First-principles data

Task: estimate the SevenNet-0 (machine-learned potential) result for CaAg2S2 (space group P-3m1).
Answer: compression modulus 57 GPa

Q: What does MACE-MPA-0 (machine-learned potential) give for GaAlTl$_{2}$Se$_{4}$ (space group No. 121) (remark: doubtful: the cell and its end members may not have kept one structure)?
A: The E$_{mix}$ (ref. TlGaSe$_{2}$ and TlAlSe$_{2}$, both I4/mcm) is 2.310 meV per atom.

Task: estimate the SOGGA result for Cl substituting for Te in Cu2AlTeSe2 (space group Cm) (1 in 6) (remark: doubtful: it includes the strain energy of another functional's geometry).
Answer: substitutional energy -0.90 eV

Task: estimate the DFT (PBEsol) result for SrRhAs (space group P63/mmc).
Answer: single-crystal elastic constant C33 87.49 GPa, single-crystal elastic constant C44 27.99 GPa, Poisson's ratio (Hill) 0.354, longitudinal wave speed c$_{L}$ in a polycrystal 4.214 km s⁻¹, transverse wave speed c$_{T}$ in a polycrystalline solid 2.005 km s⁻¹ and Debye temperature from elastic constants 237.8 K

Task: estimate the r²SCAN+SOC result for a (11$\bar{2}$0)-oriented surface of Ga$_{6}$PdPtBa$_{2}$ (space group No. 166) (film 13.1 angstroms in thickness) (remark: doubtful: the cells may differ in a second way, such as a distortion that only some of them made, so their differences needn't come from the stated change).
Answer: DOS within ~0.2 eV of E$_{F}$ 0.306 states/eV per atom

Q: What does DFT (r2SCAN) give for Ga$_{2}$Cu$_{2}$NiPdZr$_{2}$ (space group No. 115)?
A: The DOS within ~0.4 eV of E$_{F}$ is 0.391 states/eV per atom.

Q: What does PET-OMat-S (machine-learned potential) give for CoMnVSi (space group No. 216)?
A: The compression modulus is 217 GPa.

Task: estimate the DFT (PBEsol) result for Ba$_{3}$As$_{2}$O$_{2}$Se$_{6}$ (space group No. 164).
Answer: atomic volume 27.8 Å³/atom

Q: What does DFT (r2SCAN) give for a (100)-oriented surface of IrSbS (space group No. 29) (film 9.0 angstroms in thickness)?
A: The E$_{vac}$ − E$_{CBM}$ is 4.70 eV.

Task: estimate the DFT (r2SCAN) result for a (010)-oriented surface of Hg$_{4}$CdSeTe$_{4}$ (space group No. 44) (film 4.6 angstroms in thickness).
Answer: computed minimum direct band gap 1.235 eV

Task: estimate the BEEF-vdW result for Ir replacing Co (Ir$_{\mathrm{Co}}$) in Al$_{3}$CoTi$_{4}$ (space group No. 8) (sublattice concentration 1/5) (remark: doubtful: it includes the strain energy of another functional's geometry).
Answer: substitutional energy -1.13 eV

Q: What does BEEF-vdW give for Ge replacing P (Ge$_{\mathrm{P}}$) (next to 4 Al) in Al$_{3}$In$_{3}$P$_{2}$As$_{4}$ (space group No. 156) (sublattice concentration 1/6) (remark: doubtful: the moment doesn't fit the electron count, so bands are partly filled on this k-mesh)?
A: The computed maximum bandgap in the neighbourhood of the Fermi energy is 0.701 eV and the computed HOMO-LUMO energy gap ΔE$_{HL}$ is 0.000 eV.

Task: estimate the DFT (PBEsol) result for Sn replacing Pb (Sn$_{\mathrm{Pb}}$) in PbNa$_{2}$I$_{4}$ (space group No. 65) (Sn doping level: 25%).
Answer: computed maximum bandgap in the neighbourhood of the Fermi energy 2.400 eV and computed HOMO-LUMO energy gap ΔE$_{HL}$ 2.400 eV

Q: What does DFT (r2SCAN) give for IrTiSi (space group No. 189)?
A: The atomic volume is 14.5 Å³/atom.

Q: What does AM05 give for ZnSe (space group No. 136)?
A: The photon energy at which the absorption coefficient reaches 10 μm⁻¹ is 2.955 eV, the refractive index at 193 nm is 2.231 and the imaginary refractive index (193 nm) is 2.166.
Experiment gives ZnSe (F-43m) a refractive index of 2.61 (at 600 nm, CVD material).

Q: What does BEEF-vdW give for a neutral vacancy on the Ta sublattice (V$_{\mathrm{Ta}}$) in NbTaTi$_{2}$C$_{4}$ (space group No. 166) (supercell size: 32 atoms, reference: pure elements) (remark: doubtful: it includes the strain energy of another functional's geometry)?
A: The ΔE$_{f}$ is 6.28 eV.